Simulation summary

| Crystal | Symmetry | Case | Theory | PBEsol band gap [eV] |
|---|---|---|---|---|
| Ag$_{4}$Cd$_{3}$Sn | #51 | compare: mixture | DFT (PBEsol) | 0.00 |